DFT results

crystal, case, functional, remark, "segregation energy from layer 9 to the surface layer, negative if favorable [eV]", "ΔE(9→2), negative when favorable [eV]", "ΔE_seg (L9 → L3, trough site between dimer rows), <0 favourable [eV]", "segregation energy from layer 9 to layer 3 (beneath a dimer row), negative if favorable [eV]", "segregation energy from layer 9 to layer 4 (between dimer rows), negative if favorable [eV]", "E_seg(9→4), site below a dimer row, negative = favourable [eV]"
Si(001) surface with a 2×1 surface unit cell and Br termination, "neutral Sb atom on Si's site, slab model with a 2.36 nm² lateral cell", rev-vdW-DF2//r2SCAN+rVV10, r2SCAN+rVV10 missed its lab check, -0.09, -0.07, -0.04, 0.04, -0.09, 0.09
clean Si(001)-2×1 at an in-plane strain of +1.5%, "neutral Ga atom on Si's site, slab model with a 2.44 nm² lateral cell", r2SCAN+rVV10, this method missed its lab check; a bare dimer is flat rather than buckled in some state; may include the trapping of the dopant's carrier; on this stretched face a flat dimer may be lower, -1.26, -0.69, -0.44, -0.64, -0.31, -0.22